[B3LYP-D4/C-PCM with 12 explicit outer waters] aqueous [FeF3(H2O)3]⁻, octahedral, quintet: mean bond length ⟨Fe–F⟩ = 2.066 Å, mean Fe–O(H2O) bond length = 2.238 Å, H-bond count with outer waters (solute as donor) = 6, number of hydrogen bonds accepted from outer-sphere water molecules = 8